First-principles data

According to DFT-PBEsol, interfacial Mg at coincident Mo(110)/Ti(0001) (one solute atom per 1.05 nm², matched at 15:14 surface cells, rotated by 0.4°, Ti strained by 1.4% and -0.6%) (remark: the same calculation in r2SCAN missed its lab check; an idealized interface, with no sites tried inside the Ti; the partner has distorted; a lower, rearranged form isn't counted) has a solute-induced change in the work of separation per solute atom in the Rice-Wang model, solute on the Ti side after fracture (negative = embrittling) of -1.34 eV. At the DFT-r2SCAN level, Al substituting for Co at the coincidence interface of Si-terminated CoSi2(111) with bcc Ta(110) (one solute atom per 1.22 nm², matched at 5:8 surface cells, rotated by 24.7°, Ta strained by 0.5% and -1.5%) (remark: this method missed its lab check; an idealized interface, with no sites tried inside the Ta; the conductor would break within itself first) shows a solute-induced change in the work of separation per solute atom in the Rice-Wang model, solute on the CoSi2 side after fracture (negative = embrittling) of -1.09 eV and a ΔW_sep (solute on the CoSi2 fracture surface) of -0.14 J/m². According to DFT-PBEsol, Mg-segregated Mo(110)/3C-SiC(111) coincidence interface, Si-terminated (one solute atom per 0.84 nm², matched at 6:5 surface cells, rotated by 19.5°, SiC strained by 2.3% and 0.2%) (remark: the same calculation in r2SCAN missed its lab check; an idealized interface, with no sites tried inside the SiC; includes a transfer of charge that parted faces wouldn't have) has a solute-induced change in the work of separation per solute atom in the Rice-Wang model, solute on the SiC side after fracture (negative = embrittling) of -1.68 eV. At the DFT-r2SCAN level, the Ir(111)/bcc Ta(110) CSL heterointerface containing Ru (one solute atom per 0.77 nm², matched at 6:5 surface cells, rotated by 19.5°, Ta strained by 0.8% and -1.3%) (remark: this method missed its lab check; an idealized interface, with no sites tried inside the Ta; the conductor would break within itself first) shows a solute-induced change in the work of separation per solute atom in the Rice-Wang model, solute on the Ir side after fracture (negative = embrittling) of -0.14 eV and a change in work of separation per unit area (solute on the Ir fracture surface) of -0.03 J/m². According to RPBE, substitutional W on a Si site at the C54 TiSi2(001)/Ru(0001) coincidence interface (one solute atom per 0.79 nm², matched at 1:3 surface cells, rotated by 29.9°, Ru strained by 2% and 1.4%, with a the shortest axis and c the longest) (remark: the same calculation in r2SCAN missed its lab check; an idealized interface, with no sites tried inside the Ru; the conductor would break within itself first) has a solute-induced change in the work of separation per solute atom in the Rice-Wang model, solute on the TiSi2 side after fracture (negative = embrittling) of -0.74 eV. According to RPBE, Fe segregated at the Σ5 (210)[001] symmetric tilt grain boundary in fcc Cu (one solute atom per 0.86 nm²) (remark: only its sign in r2SCAN was checked against measurements) has a change in Griffith work of interfacial separation per solute atom (Rice-Wang, negative if embrittling), solute kept at the site where cleavage finds it of 0.34 eV. According to RPBE, Cu in place of Al at the Σ = 7 (321) symmetric tilt grain boundary (tilt axis [-111]) in CsCl-type NiAl (one solute atom per 0.92 nm²) (remark: not checked against measurements) has a solute-induced change in the work of separation per solute atom in the Rice-Wang model, lowest-energy site on either fracture surface (negative = embrittling) of 0.22 eV. At the RPBE+D4 level, Zn at the CSL interface of Ru(0001) with two graphene layers (one solute atom per 0.82 nm², matched at 13:16 surface cells, rotated by 13.9°, graphene strained by -1% and -1%) (remark: the same calculation in r2SCAN missed its lab check; an idealized interface, with no sites tried inside the graphene; its dispersion energy is unsure; its electronic state is unsure) shows a W_sep(with solute) − W_sep(clean) per solute atom (Rice-Wang, solute on the graphene fracture surface) of 1.73 eV.